[r²SCAN] ordered Hg0.5Zn0.5S (P3m1), at a pressure of 2 GPa: change in volume = -2.843 %
[GGA-PBEsol] In2Ga3PAs4 (R3m), at a pressure of 6 GPa: change in volume = -7.470 %
[GGA-PBE] InGaSb2 (P3m1), at 1 GPa: change in volume = -2.365 %
[GGA-PBEsol] GaVS4 (Cmmm), at a pressure of 12 GPa: change in volume = -10.40 %